Simulation summary

Y2Ag4Zn3 in Fmmm by DFT-r2SCAN => average QTAIM atomic volume of Y 15.8 Å^3, average QTAIM atomic volume of Ag 21.2 Å^3, average QTAIM atomic volume of Zn 16.8 Å^3
La3Mg4Zn4 in Immm by DFT-r2SCAN => average QTAIM atomic volume of La 26.7 Å^3, average QTAIM atomic volume of Mg 9.4 Å^3, average QTAIM atomic volume of Zn 36.8 Å^3